Calculated properties

[DFT (r2SCAN)] monoclinic Cu2SiSe3 in Cc: rms displacement of Se along the a axis at 298 K = 0.095 Å, rms displacement u_rms of Se along [010] at T = 298 K = 0.095 Å, root mean square atomic displacement (Se, ∥ c, 298 K) = 0.100 Å